Task: estimate the HSE06 result for antifluorite Li2Te (space group Fm-3m).
Answer: calculated minimum vertical gap between the valence and conduction bands 4.05 eV

Q: What does r2SCAN+U give for crednerite MnCuO2?
A: The calculated minimum vertical gap between the valence and conduction bands is 1.12 eV.

Q: What does HSE06 give for HfTi2O3N2 (space group Cmcm)?
A: The calculated minimum vertical gap between the valence and conduction bands is 3.26 eV.

Q: What does HSE06 give for Li2NbSbO6 (space group P-1)?
A: The calculated minimum vertical gap between the valence and conduction bands is 5.20 eV.

Q: What does HSE06 give for Ni2P3S (space group P-1)?
A: The calculated minimum vertical gap between the valence and conduction bands is 1.50 eV.

Task: estimate the HSE06 result for Ti2RbN3 (space group P-3m1).
Answer: calculated minimum vertical gap between the valence and conduction bands 2.42 eV

Task: estimate the HSE06 result for WSI (space group F-43m).
Answer: calculated minimum vertical gap between the valence and conduction bands 2.02 eV

Task: estimate the HSE06 result for Bi2PoTe2 (space group R-3m).
Answer: calculated minimum vertical gap between the valence and conduction bands 0.51 eV

Task: estimate the r2SCAN result for PdSm4O7 (space group C2/m) (remark: 4f levels left out).
Answer: calculated minimum vertical gap between the valence and conduction bands 1.32 eV

Task: estimate the r2SCAN+rVV10 result for Na4Si3B3O12Cl (space group P-43n).
Answer: calculated minimum vertical gap between the valence and conduction bands 5.88 eV

Q: What does HSE06 give for CuLa2RbTe4 (space group Cmcm)?
A: The calculated minimum vertical gap between the valence and conduction bands is 1.49 eV.

Task: estimate the HSE06 result for ordered In0.25Ga0.75Se (space group R3m).
Answer: calculated minimum vertical gap between the valence and conduction bands 1.56 eV

Task: estimate the HSE06 result for potassium Kurrol's salt (KPO3) (space group P21/c).
Answer: calculated minimum vertical gap between the valence and conduction bands 7.02 eV

Q: What does HSE06 give for NaZnAs (space group P4/nmm)?
A: The calculated minimum vertical gap between the valence and conduction bands is 1.22 eV.

Q: What does HSE06 give for KCrSbO6 (space group P2/c)?
A: The calculated minimum vertical gap between the valence and conduction bands is 3.37 eV.

Task: estimate the HSE06+D3 result for PS (space group C2/m).
Answer: calculated minimum vertical gap between the valence and conduction bands 1.89 eV, volumetric mass density 2.50 g/cm³ and E_hull (compound itself excluded from the hull) 76 meV atom⁻¹
In experiments on PS (α, C2/c), the density is 2.26 g/cm³.

Q: What does HSE06 give for BeNH (space group P6/m)?
A: The calculated minimum vertical gap between the valence and conduction bands is 3.91 eV.

Task: estimate the r2SCAN+D4 result for BiCl (space group C2/m).
Answer: calculated minimum vertical gap between the valence and conduction bands 0.59 eV

Task: estimate the HSE06 result for Rb4TiO4 (space group I-4).
Answer: calculated minimum vertical gap between the valence and conduction bands 3.72 eV

Task: estimate the HSE06 result for TaAgOCl4 (space group C2).
Answer: calculated minimum vertical gap between the valence and conduction bands 3.37 eV

Task: estimate the HSE06 result for W2O3SBr4 (space group Cm).
Answer: calculated minimum vertical gap between the valence and conduction bands 1.56 eV

Task: estimate the HSE06 result for ReVO6 (space group C2).
Answer: calculated minimum vertical gap between the valence and conduction bands 2.99 eV

Q: What does HSE06 give for Be6Li6K8GeF30 (space group P3)?
A: The calculated minimum vertical gap between the valence and conduction bands is 8.35 eV.

Task: estimate the r2SCAN+rVV10 result for 2H-WTe2.
Answer: calculated minimum vertical gap between the valence and conduction bands 1.08 eV

Task: estimate the HSE06 result for IrTiP (space group F-43m).
Answer: calculated minimum vertical gap between the valence and conduction bands 2.15 eV

Q: What does HSE06 give for K2OSeCl4 (space group P4mm)?
A: The calculated minimum vertical gap between the valence and conduction bands is 3.95 eV.

Task: estimate the HSE06 result for SnAlNaS4 (space group I-4).
Answer: calculated minimum vertical gap between the valence and conduction bands 3.91 eV

Q: What does HSE06 give for KGeTaS5 (space group P1)?
A: The calculated minimum vertical gap between the valence and conduction bands is 2.09 eV and the calculated band gap with SOC is 2.06 eV.

Task: estimate the HSE06 result for Ni2KS3 (space group P-3m1).
Answer: calculated minimum vertical gap between the valence and conduction bands 1.47 eV

Q: What does HSE06 give for TaHfCuS5 (space group Cmc21)?
A: The calculated minimum vertical gap between the valence and conduction bands is 0.58 eV.

Q: What does HSE06 give for Be2P2O7 (space group C2/m)?
A: The calculated minimum vertical gap between the valence and conduction bands is 8.28 eV.

Q: What does HSE06 give for Bi2IrCoZr2 (space group P-4m2)?
A: The calculated minimum vertical gap between the valence and conduction bands is 1.35 eV.